When Bi substituting for Si (next to 4 C) in Si3C2Ge (space group I-4m2) (1 in 15) is calculated with r2SCAN (remark: doubtful: it includes the strain energy of another functional's geometry), the energy of substitution is 3.82 eV.

When Na3LiSb2Nb2O12 (space group R3) is calculated with MACE-MPA-0 (machine-learned potential), the polycrystalline shear modulus in the Voigt-Reuss-Hill approximation is 77.20 GPa, the Young's modulus (Voigt–Reuss–Hill average) is 192.5 GPa, the elastic stiffness c11 is 242.7 GPa, the elastic stiffness c12 is 63.25 GPa, the elastic stiffness c13 is 77.95 GPa and the elastic stiffness c33 is 216.0 GPa.